Simulation summary

compound; space group; system; functional; volume [Å³ per atom]
TlScF6; R-3; +2.4% uniaxial strain along [0001]; vdW-DF2; 15